Calculated properties

When tetragonal Rb4HCl3 in P4/mmm, #123 (ε_biax = -1.5% in the (100) plane) is calculated with PBEsol+D3, the volume is 33.1 Å³/atom.
When hexagonal Ti6AlSiC4 in P-6m2, #187 (+2% axial strain in the [1-100] direction) is calculated with PBE, the volume is 12.6 Å³/atom.
When hexagonal ordered W0.5Mo0.5Se2 in P-6m2, #187 is calculated with rev-vdW-DF2, the volume is 20.6 Å³/atom.
We ran LDA on tetragonal CdSnO2 in P4mm, #99 and found that its volume is 16.1 Å³/atom.